Computed values

Formula, Space group, Case, Theory, Remark, Median energy of optical transitions [eV]
tetragonal AgTlSe, P4/nmm, -, HSE06+BSE, -, 3.002
rhombohedral NbTaK2O6, R3m, 1:1 superlattice, HSE06, doubtful: two programs disagree under PBEsol, 9.044
cubic lanthanum aluminate, -, -, WC, -, 8.686
rutile germanium dioxide, P42/mnm, -, TASK, -, 13.09
monoclinic Cu4Ge2TeSSe4, Cm, 1:1 superlattice, HSEsol, -, 3.413
tetragonal ZnMgC, P4/mmm, 4:4 superlattice, r2SCAN, -, 4.626
monoclinic Cd2C3, C2/m, -, PBEsol, -, 3.947
ST12 silicon, -, -, LDA, -, 2.716